pristine ruthenium (0001) substrate, surface Ru atom (bonded to H and 9 Ru; level with the adsorbate-free surface's top heavy atom; one of 3 alike) beside the adsorbed product of the step N2H4 → NHNH2* + H* (N2H4 dissociates at a bond to H), areal coverage of 0.99 per square nanometer
functional: r2SCAN on r2SCAN+rVV10 geometries
remark: the product may have lower forms
atoms-in-molecules (AIM) charge on Ru in the ground state: 0.01 e
Bader charge on core-ionised Ru, counting the hole's positive charge: -0.27 e
spread of the Ru 3d5/2 initial-state shifts across like atoms (highest minus lowest): 0.07 eV

pristine RuAl(110), surface Ru atom (bonded to 6 Al and 4 Ru, and to Sn of the adsorbate; level with the adsorbate-free surface's top heavy atom) beside reacted SnCl4 (split into Cl2Sn (on Ru) and 2 × Cl (on Al and Ru)), areal coverage of 1.00 per square nanometer
functional: r2SCAN on r2SCAN+rVV10 geometries
remark: other products may be lower
atoms-in-molecules (AIM) charge on Ru in the ground state: -2.07 e
Bader charge on core-ionised Ru, counting the hole's positive charge: -1.89 e